First-principles data

PhSH adsorbed on amorphous SiO2 with 4.1 OH per nm², molecular adsorbate, areal density 0.69 nm⁻² by r2SCAN+rVV10 (remark: this method missed its lab check; one small patch, and a learned potential made the glass; the surface is metastable, as it has a lower form) → adsorption energy (negative if bound) -0.94 eV
dissociative attachment (e + LuCl → Lu + Cl⁻, gas phase) by PBE0-D3(BJ)//ωB97X-D3(BJ) (remark: not checked against measurements; includes a large, rough spin-orbit shift; an atom's spin-orbit lowering may be too small) → thermochemical threshold energy at 0 K 2.01 eV